{"formula": "In2GaAlN4", "sg": "Cm", "xc": "GLLB-SC", "average electron effective mass [m_e]": 0.14}